| Compound | Case | Functional | Remark | Result |
|---|---|---|---|---|
| amorphous form of InGaZnO₄ | In atom (bonded to 5 O; 3.91 Å from the defect) at an O vacancy holding one H (charge -1; as H on metal; the missing O was bonded to 3 In and 1 Zn; nearest metals In at 1.7 Å, Zn at 1.7 Å, In at 2.1 Å, In at 2.5 Å and Ga at 3.6 Å) | DFT (r2SCAN) | such values missed their lab check, which had only other elements; a learned potential made the glass; it may ionize in a larger cell; metals trap two of the electrons, and in HSE06 such forms are almost never as stable as charge +1 | C_Q(¹¹⁵In) 277 MHz; ηQ 0.29 |
| amorphous indium zinc oxide with an atomic In:Zn ratio of 2:1 | In atom (with a share of the trapped electrons; neighbours O at 2.08, 2.09, 2.13 and 2.33 Å; nearest metal In at 2.89 Å; 1.95 Å from the defect) at an O vacancy with one H 3.3 Å away (charge -1; as H on metal; the missing O was bonded to 3 In and 1 Zn; the metals nearest to the vacant site are In at 1.8 Å, In at 1.9 Å, In at 2.0 Å, In at 3.4 Å and In at 3.5 Å) | LAK on r²SCAN geometries | such values missed their lab check, which had only other elements; a learned potential made the glass; metals trap two of the electrons, and in HSE06 such forms are almost never as stable as charge +1 | C_Q(¹¹⁵In) 104 MHz; ηQ 0.77 |
| amorphous In-Ga oxide (In:Ga = 3:1) | In atom (bonded to 6 O; to 7 O without the defect; 2.60 Å from the defect) at interstitial H (charge -1; as a hydroxyl; nearest metals In at 2.5 Å, In at 2.5 Å, In at 2.6 Å, In at 2.8 Å and In at 3.2 Å) | HSE06 on r²SCAN geometries | such values missed their lab check, which had only other elements; a learned potential made the glass; metals trap two of the electrons, and in HSE06 such forms are almost never as stable as charge +1; includes a lasting rearrangement of the glass | C_Q(¹¹⁵In) 158 MHz |
| amorphous oxide with a metal composition of In:Ga:Zn = 5:1:3 | In atom (bonded to 5 O; 3.86 Å from the defect) at interstitial H (charge -1; as H on metal; nearest metals Zn at 1.7 Å, In at 1.9 Å, Zn at 2.5 Å, Ga at 2.9 Å and In at 3.2 Å) | HSE06 on r²SCAN geometries | such values missed their lab check, which had only other elements; a learned potential made the glass; usually not the lowest form at this charge | C_Q(¹¹⁵In) -288 MHz |
| amorphous In-Zn oxide (In:Zn = 5:1) | In atom (bonded to 6 O; 2.52 Å from the defect) at interstitial H (charge -1; as a hydroxyl; nearest metals Zn at 2.4 Å, Zn at 2.4 Å, Zn at 2.5 Å, In at 2.5 Å and In at 3.1 Å) | HSE06 on r²SCAN geometries | such values missed their lab check, which had only other elements; a learned potential made the glass; metals trap two of the electrons, and in HSE06 such forms are almost never as stable as charge +1; includes a lasting rearrangement of the glass | C_Q(¹¹⁵In) -159 MHz |
| amorphous oxide with a metal composition of In:Ga:Zn = 3:2:1 | In atom (bonded to 5 O; to 6 O without the defect; 3.09 Å from the defect) at interstitial H (charge -1; as a hydroxyl; nearest metals Ga at 2.3 Å, Ga at 2.5 Å, In at 2.6 Å, In at 3.1 Å and In at 3.2 Å) | LAK on r²SCAN geometries | such values missed their lab check, which had only other elements; a learned potential made the glass; metals trap two of the electrons, and in HSE06 such forms are almost never as stable as charge +1; includes a lasting rearrangement of the glass | C_Q(¹¹⁵In) -345 MHz |
| amorphous oxide with a metal composition of In:Ga:Zn = 3:1:1 | In atom (bonded to 5 O; to 6 O without the defect; 2.50 Å from the defect) at an O vacancy (charge +2; the missing O was bonded to 2 In and 2 Zn; nearest metals Zn at 2.2 Å, In at 2.5 Å, Zn at 2.6 Å, In at 2.7 Å and Zn at 3.6 Å) | HSE06 on r²SCAN geometries | such values missed their lab check, which had only other elements; a learned potential made the glass | C_Q(¹¹⁵In) -314 MHz |
| amorphous oxide with a metal composition of In:Ga:Zn = 2:1:3 | In atom (neighbours O at 2.10, 2.14, 2.15 and 2.20 Å; H at 1.84 Å; nearest metal Zn at 3.00 Å; 1.84 Å from the defect) at interstitial H (charge -1; as H on metal; nearest metals In at 1.8 Å, Ga at 1.9 Å, Zn at 2.5 Å, Zn at 3.2 Å and In at 3.3 Å) | LAK on r²SCAN geometries | such values missed their lab check, which had only other elements; a learned potential made the glass; usually not the lowest form at this charge; includes a lasting rearrangement of the glass | C_Q(¹¹⁵In) 313 MHz; ηQ 0.25 |
| amorphous form of In₂O₃ | In atom (bonded to 5 O; 3.55 Å from the defect) at interstitial H (charge -1; as H on metal; nearest metals In at 1.9 Å, In at 2.8 Å, In at 2.8 Å, In at 3.1 Å and In at 3.5 Å) | LAK on r²SCAN geometries | such values missed their lab check, which had only other elements; a learned potential made the glass; usually not the lowest form at this charge | C_Q(¹¹⁵In) 203 MHz |
| amorphous indium gallium oxide with an atomic In:Ga ratio of 2:1 | In atom (bonded to 5 O; 3.55 Å from the defect) at an O vacancy (charge 0; the missing O was bonded to 2 In and 1 Ga; nearest metals In at 1.9 Å, In at 2.1 Å, Ga at 2.2 Å, In at 3.6 Å and In at 3.6 Å) | LAK on r²SCAN geometries | such values missed their lab check, which had only other elements; a learned potential made the glass; it may ionize in a larger cell | C_Q(¹¹⁵In) 224 MHz |
| amorphous indium gallium oxide with an atomic In:Ga ratio of 1:1 | In atom (bonded to 5 O; 3.83 Å from the defect) at an O vacancy holding one H (charge -1; as H on metal; the missing O was bonded to 4 In; nearest metals In at 2.0 Å, In at 2.1 Å, In at 2.3 Å, In at 2.4 Å and In at 3.8 Å) | DFT (r2SCAN) | such values missed their lab check, which had only other elements; a learned potential made the glass; it may ionize in a larger cell; metals trap two of the electrons, and in HSE06 such forms are almost never as stable as charge +1 | C_Q(¹¹⁵In) -160 MHz; ηQ 0.55 |
| amorphous indium zinc oxide with an atomic In:Zn ratio of 1:2 | In atom (with a share of the trapped electrons; neighbours O at 2.14, 2.22, 2.24 and 2.46 Å; nearest metal Zn at 2.69 Å; 2.37 Å from the defect) at an O vacancy (charge 0; the missing O was bonded to 1 In and 3 Zn; nearest metals Zn at 1.7 Å, In at 2.4 Å, Zn at 2.4 Å, Zn at 2.7 Å and Zn at 3.0 Å) | DFT (r2SCAN) | such values missed their lab check, which had only other elements; a learned potential made the glass | C_Q(¹¹⁵In) -325 MHz; ηQ 0.30 |